Computed values

| Formula | System | Theory | Remark | Ec(K) − E_CBM in the undoped host [eV] | Doping-induced change in the separation of the K conduction valley from the CB minimum [eV] | Valence-band maximum minus the K valence-valley energy, undoped host [eV] | Change on doping in the depth of the valence valley at K below the valence band edge [eV] |
|---|---|---|---|---|---|---|---|
| S-substituted 2H-MoTe₂ (P63/mmc, 6.25% of the Te sublattice, 1.6×10²¹ dopants/cm³) | layered bulk, neutral dopants in a periodic supercell, undoped r2SCAN+rVV10 lattice parameters, without SOC | TASK on r2SCAN+rVV10 geometries | not checked against measurements | 0.027 | -0.144 | 0.038 | 0.104 |